DFT results

The hydrogen-oxygen pair (Hᵢ–Oᵢ) in monoclinic ZrO₂ (P2₁/c) (charge 0, spin 1/2, about C1 symmetry, nucleus: Zr with 8 O at 2.10 to 2.40 Å, 2.21 Å from the atom with the most spin) was studied in HSE06 (remark: this charge is never the stable one; the sign means little, as η is near 1), where its ⁹¹Zr quadrupole coupling constant CQ equals -32.8 MHz and its EFG asymmetry parameter η equals 0.90.
A vacancy of Zr in ZrSiO4 (I41/amd) (charge -3, spin 1/2, about Cs symmetry, nucleus: Zr with 8 O at 2.10 to 2.31 Å, 4.22 Å from the atom with the most spin) was studied in DD-PBE0 on HSE06 geometries (remark: this charge is never the stable one; the state is in doubt), where its ⁹¹Zr quadrupole coupling constant CQ equals -27.1 MHz and its net spin within the atom's Voronoi cell equals 0.000 electrons.
Within DD-PBE0 on HSE06 geometries, an oxygen vacancy in monoclinic HfZrO₄ (Pc) (polar orthorhombic phase, Hf and Zr in alternate (001) planes, charge -1, spin 1/2, on the O site with 2 Hf and 2 Zr at a mean 2.19 Å, about C1 symmetry, nucleus: Zr with 6 O at 2.10 to 2.42 Å, with the most spin) (remark: not checked against measurements; the sign means little, as η is near 1) is found to have a ⁹¹Zr quadrupole coupling constant CQ of -17.0 MHz.
Zirconium in an interstitial position in Si (charge +1, spin 3/2, about Td symmetry, nucleus: Zr with 10 Si at 2.52 to 2.81 Å, part of the defect and with the most spin) was studied in PBEsol on HSE06 geometries (remark: not checked against measurements), where its ⁹¹Zr quadrupole coupling constant CQ equals 0.00 MHz.
Within HSE06, Zr on Si's site next to a vacancy of Si in alpha-quartz SiO2 (P3221) (charge -1, spin 1/2, about C1 symmetry, nucleus: Zr with 6 O at 1.96 to 2.42 Å, part of the defect, 2.42 Å from the atom with the most spin) is found to have a ⁹¹Zr quadrupole coupling constant CQ of -60.7 MHz, an EFG asymmetry parameter η of 0.73, a net spin within the atom's Voronoi cell of -0.004 electrons, an atomic s spin population ρs (PAW sphere) of -0.001 electrons and an integrated d spin density inside the atomic PAW sphere of -0.003 electrons.